Calculated properties

r²SCAN gives C_N in Co3GaN (R-3m, #166) (1 in 7) a lattice parameter a of 5.269 Å, a lattice constant c of 6.451 Å, a mean distance between the dopant and its 6 nearest neighbours of 1.868 Å and a relative change in mean atomic volume of 0.262 %.

r²SCAN predicts that the (10-11) surface of BaMg3 (P63/mmc, #194) (8.2 Å film) has a mean nearest-neighbour distance of 3.191 Å, a separation of the film's two opposite outermost atomic planes of 6.345 Å and a minimum distance between any two atoms of 2.947 Å.

MACE-MPA-0 (machine-learned potential) predicts that Al4CdSb4Se (Cm, #8) has an atomic volume of 29.9 Å^3/atom.

HSE06+D3(BJ) predicts that a sheet of Pd5SnSe2 (I4/mmm) (1 layer) (remark: doubtful) has a near-Fermi-level density of states (DOS, window half-width ≈ 0.2 eV) of 0.353 states/eV per atom.

AM05 gives the (11-20) surface of CaNiSrZn (R3m, #160) (8.3 Å film) a computed electronic band gap of 0.00 eV.

vdW-DF-cx predicts that the (100) surface of Cu2O2S2Sr2Zn (I4/mmm, #139) (7.9 Å film) has an ionization potential (IP) of 3.96 eV.

HSE06 predicts that neutral Va_Au in AuF5Mg (P-1, #2) (28-atom cell) (remark: doubtful) has a computed widest band gap in the vicinity of the Fermi level of 2.445 eV.

HSE06 predicts that Ge_Al (next to 4 Ag and 8 Al) in AgAl3Ni (I4mm, #107) (1 in 15) has a near-Fermi-level density of states (DOS, window half-width ≈ 0.4 eV) of 0.309 states/eV per atom.

r²SCAN predicts that Si_C in MAX-phase CGaTa2 (1 in 8) has a ΔE_sub of 4.08 eV.

r²SCAN predicts that KNaGeO3 (Pna21) has a lattice parameter a of 6.889 Å, a cell length b of 10.64 Å and a lattice constant c of 4.765 Å.

GAM predicts that the (110) surface of CoFeSb2Ti2 (I-42d, #122) (8.3 Å film) has a near-Fermi-level density of states (DOS, window half-width ≈ 0.2 eV) of 0.616 states/eV per atom, a spin polarisation in the vicinity of the Fermi level of -46.99 % and a largest local magnetic moment (spin contribution) of 2.252 μ_B.

HSE06 predicts that BaGeIrO6 (P312, #149) (remark: not the ground state; doubtful: it includes the strain energy of another functional's geometry) has a heat of formation of -1.53 eV/atom.

HSE06 gives the (11-20) surface of Ti3Cu4Al2 (P-3m1) (4.2 Å film) a net spin moment of 0.48 μ_B/atom.

r²SCAN predicts that neutral Va_S (site 5 of 6) in a sheet of AsS6Sb3 (40-atom cell) (remark: doubtful) has an ionization potential (IP) of 5.38 eV.

HISS predicts that AlAs4Ga5P2 (P3m1, #156) has a computed widest band gap in the vicinity of the Fermi level of 1.853 eV and a computed ε(lowest unoccupied) − ε(highest occupied) of 1.853 eV.

HSE06 predicts that a (010)-oriented slab of NbPTa2 (about 14 Å thick (on the ordered crystal's own axes), with Mo for the outermost Nb) has a near-Fermi-level density of states (DOS, window half-width ≈ 0.2 eV) of 0.449 states/eV per atom.